DFT results

orthorhombic IrSi in Pnma, Cr impurity, rich limits from the elemental reference phases or the onset of spontaneous vacancy formation, neglecting secondary compound phases by r2SCAN (remark: this method missed its lab check) → equilibrium E_a for Ir-vacancy-assisted diffusion from the ground-state site, Ir-rich 4.86 eV, activation energy for Ir-vacancy-mediated diffusion at equilibrium under Si-rich conditions, referenced to the most stable site 3.37 eV